According to r2SCAN + SOC, Cu2ZnO4 in I41/amd (remark: The undoped crystal's own electrons and holes change the coefficient by 10 μV/K or more up to 10¹⁹ per cm³ at 600 K and up to 10²⁰ at 900 K, and the second set's often at heavier doping and lower temperature too. Those values, of which some even have their sign reversed, hang on the gap, and on giving electrons and holes the same relaxation time. r2SCAN usually makes a gap too narrow. HSE06 gives these bands a gap of 2.26 eV) has an intrinsic Seebeck coefficient at room temperature with DOS scattering of -718 μV K⁻¹, an intrinsic Seebeck coefficient at 600 K with DOS scattering of -456 μV K⁻¹ and an intrinsic Seebeck coefficient at 900 K with DOS scattering of -331 μV K⁻¹.

According to r2SCAN + SOC, Zn2Ge2AsP3 in C2 has an intrinsic Seebeck coefficient at 900 K with DOS scattering of 243 μV K⁻¹.